Calculated properties

With DFT-r2SCAN, we obtain for Au diffusion along the Σ5 (310)[001] symmetric tilt grain boundary in fcc Cu (remark: this method missed its lab check) an excess energy of Au on a substitutional site over the most favorable Au configuration there of 0.00 eV, a relative energy of the substitutional Au–vacancy pair on Cu sites, referenced to the most stable Au state there of 0.65 eV and a relative energy of the Au interstitial or interstitialcy, referenced to the most stable Au state there of 0.28 eV.